Simulation summary

compound	case	method	remark	surface formation energy (mean of both faces, relative to the crystal and free HCl at 0 K) [J/m2]
free-standing Hf₀.₅Zr₀.₅O₂ slab (parent phase: tetragonal P42/nmc, orientation: (101), cation layers: 5)	indices based on a 3.6 × 3.6 × 5.2 Å unit cell, layered Hf/Zr ordering, 3 adsorbed HCl per face, 45 Å² surface cell	r²SCAN on r²SCAN+rVV10 geometries	not checked against measurements; it may have no barrier to the lower form; only metastable	-0.15